Task: estimate the r²SCAN result for Co-B-Ti glass (20 at.% B and 5 at.% Ti, balance Co) (remark: a learned potential made the glass; this method failed its lab check).
Answer: vibrational contribution to the thermal conductivity at room temperature 0.93 W m⁻¹ K⁻¹

Task: estimate the r²SCAN result for Co-Y glass (16 at.% Y, balance Co) (remark: a learned potential made the glass; this method failed its lab check).
Answer: vibrational contribution to the thermal conductivity at room temperature 0.73 W m⁻¹ K⁻¹

Task: estimate the r²SCAN result for Fe-Co-B glass (15 at.% Co and 12 at.% B, balance Fe) (remark: a learned potential made the glass; some cells are partly ordered; this method failed its lab check).
Answer: vibrational contribution to the thermal conductivity at room temperature 1 W m⁻¹ K⁻¹

Task: estimate the r²SCAN result for Fe-Co-B glass (18 at.% Co and 12 at.% B, balance Fe) (remark: a learned potential made the glass; this method failed its lab check).
Answer: vibrational contribution to the thermal conductivity at room temperature 1 W m⁻¹ K⁻¹

Task: estimate the r²SCAN result for Ga3Fe glass (remark: a learned potential made the glass; this method failed its lab check).
Answer: vibrational contribution to the thermal conductivity at room temperature 0.55 W m⁻¹ K⁻¹

Q: What does r²SCAN give for amorphous Co77Y23 (remark: a learned potential made the glass; this method failed its lab check)?
A: The vibrational contribution to the thermal conductivity at room temperature is 0.65 W m⁻¹ K⁻¹.

Task: estimate the r²SCAN result for amorphous Fe71P18Mo6B5 (remark: a learned potential made the glass; this method failed its lab check).
Answer: vibrational contribution to the thermal conductivity at room temperature 0.83 W m⁻¹ K⁻¹